Computed values

compound; case; theory; remark; result
a-Ga₂O₃; "Ga atom (neighbours O at 1.83, 1.84, 1.86 and 1.86 Å; nearest metal Ga at 2.93 Å; 4.06 Å from the defect) at an O vacancy (charge +1; the missing O was bonded to 3 Ga; nearest metals Ga at 1.9 Å, Ga at 2.4 Å, Ga at 3.0 Å, Ga at 3.2 Å and Ga at 3.7 Å)"; LAK on r2SCAN geometries; "a learned potential made the glass; this form is never the stable one in HSE06"; "site-projected s spin magnetisation (PAW sphere) 0.002 electrons; α minus β p-electron population in the atom's PAW sphere 0.002 electrons; d component of the site-projected spin magnetisation (PAW sphere) 0.001 electrons"
clean TiN(100); phenylphosphonic acid adsorbed, supercell area of 1.16 nm²; r2SCAN+rVV10; not checked against measurements; ΔE_ads for the molecularly adsorbed state (negative = stable) -2.18 eV
HF-induced splitting of the Si–N bond in a water-solvated silicon nitride cluster (Si(NH₂)F₂-NH₂); with 3 extra explicit water molecules and 1 M etchant, via an associative route; B3LYP-D4/C-PCM; "this method missed its lab check; ωB97M-V's Si-N barriers are far below those from measured etch rates"; free energy rise between the two structures that determine the ωB97M-V barrier (25 °C) 52.3 kJ mol⁻¹
reaction SeF(g) → Se(g) + F(g); -; CCSD(T)//ωB97X-D3(BJ); not checked against measurements; dissociation energy at 0 K 3.36 eV
Y- and Ta-codoped o-ZrO₂ (Pca2₁), Y at 6.25% and Ta at 6.25% of the cation sublattice; cell relaxed to zero stress, single Zr₂₈Y₂Ta₂O₆₄ SQS, all units switched together via the tetragonal structure; r2SCAN+rVV10; "this method missed its lab check; real films switch at far lower fields"; "theoretical intrinsic coercivity from the steepest slope of the polarization-reversal path, forward 10.6 MV/cm; E_c,int from the path's maximum slope, backward direction 9.3 MV/cm"
indium-doped 4H-SiC (P6_3mc) containing 3.0×10²¹ cm⁻³ of substitutional In_C (6.25% of that sublattice); neutral dopant in a periodic supercell, hexagonal site with 4 Si neighbors, undoped r2SCAN lattice parameters, 3m site symmetry, without SOC; LAK on r2SCAN geometries; "not checked against measurements; another form is close in energy, and other methods may prefer it"; "theoretical mean energy of the second-lowest majority-spin impurity band in the gap (above the valence band edge) 1.80 eV; theoretical bottom of the second-lowest majority-spin impurity band in the gap (above the valence band edge) 1.39 eV; theoretical top of the second-lowest majority-spin impurity band in the gap (above the valence band edge) 2.10 eV; filling of the second-lowest majority-spin impurity band in the gap 100 %; share on In of the second-lowest majority-spin impurity band in the gap 32 %; contribution of the neighbors of In to the second-lowest majority-spin impurity band in the gap 25 %"
reaction Ru(CH2CHCHCH2)(PhEt)(g) + 12 HCOOH(g) → Ru(s) + 24 CO(g) + 20 H2(g); PhEt: ethylbenzene; optB88-vdW//rev-vdW-DF2; this method missed its lab check, putting depositions too far uphill; "reaction energy without zero-point or thermal corrections 27.26 eV; free energy change of the reaction at 200 °C, 1 bar of each gas 1.54 eV; free energy change of the reaction at 300 °C, 1 bar of each gas -2.74 eV; free energy change of the reaction at 400 °C, 1 bar of each gas -7.04 eV"
atomic sulfur on the bare Co(0001) surface; θ = 1.19 nm⁻²; r2SCAN+rVV10; -; "net Bader charge of the adsorbate -0.66 e; Δφ upon adsorption 0.11 eV; adsorbate magnetic moment, Hirshfeld spin analysis, magnitude 0.16 μ_B"
non-crystalline Ga-Zn oxide of metal composition Ga:Zn = 2:1; "H atom (neighbours Ga at 1.73 Å (which has 3 O), Zn at 1.83 Å (3 O), Ga at 2.13 Å (4 O); nearest O at 2.46 and 2.62 Å; H at 1.77 Å) at an O vacancy holding two H (charge +1; as two H on metals; the missing O was bonded to 2 Ga and 1 Zn; nearest metals Zn at 1.8 Å, Ga at 1.9 Å, Ga at 2.2 Å, Ga at 3.0 Å and Ga at 3.3 Å)"; HSE06 on r2SCAN geometries; "a learned potential made the glass; the structure isn't a minimum in HSE06; this form is never the stable one in HSE06"; "¹H isotropic hyperfine parameter a 488 MHz; ¹H A-tensor principal value (smallest by absolute value) 482 MHz; ¹H HFCC (intermediate-magnitude principal component) 483 MHz; largest-magnitude principal value of the ¹H hyperfine tensor 498 MHz"
CO on the Al/Rh-terminated (110) surface of RhAl; -; detailed balance with unit sticking on rev-vdW-DF2; this method missed its lab check on binding energies; "log10 k_des (s⁻¹) at 200 °C -3.6; log10 k_des (s⁻¹) at 300 °C -0.3; log10 k_des (s⁻¹) at 400 °C 2.0"
gaseous Mn(CO)5; name: pentacarbonylmanganese; ωB97M-V//ωB97X-D3(BJ); "not checked against measurements; far from the other functionals"; IP_vert 7.48 eV
the gas-phase dissociation TiCl3(NEtMe)⁻ → TiCl2(NEtMe)⁻ + Cl; -; ωB97M-V//ωB97X-D3(BJ); not checked against measurements; 0 K dissociation energy 4.98 eV